{"formula": "PdCuAg3Au3", "sg": "C2", "xc": "LDA", "remark": "doubtful: it includes the strain energy of another functional's geometry", "ΔE_mix vs. I4/mmm PdCuAu6 and I4/mmm PdCuAg6 [meV per atom]": -33.33}